* Rh3InSnSe2 [R-3m]: r²SCAN rms displacement at 298 K (Se, c) 0.069 Å, rms displacement at 298 K (Se, perpendicular to c) 0.092 Å
* SnVS₃ [#62], T = 300 K: r2SCAN+rVV10 (remark: metallic, and in good metals electrons carry most of the heat; the lattice part leaves out scattering by electrons, so may be too high) lattice thermal conductivity within one 100 nm grain (a) 0.57 W/(m K), lattice thermal conductivity within one 100 nm grain (b) 1.8 W/(m K), lattice thermal conductivity within one 100 nm grain (c) 0.39 W/(m K)